Calculated properties

formula  case  functional  remark  quadrupole coupling C_Q of ¹⁷O [MHz]  field-gradient asymmetry η
amorphous phase of InGaZnO4 (3 K/ps quench)  O atom (neighbours Ga at 2.01 Å (which has 5 O), In at 2.06 Å (5 O), Zn at 2.10 Å (4 O), In at 2.19 Å (6 O); 3.85 Å from the defect) at interstitial H (charge -1; as H on metal; nearest metals In at 1.8 Å, Ga at 2.1 Å, Ga at 2.6 Å, Ga at 2.8 Å and Ga at 2.8 Å)  LAK on r2SCAN geometries  such values missed their lab check; a learned potential made the glass; usually not the lowest form at this charge; includes a lasting rearrangement of the glass  2.92  0.52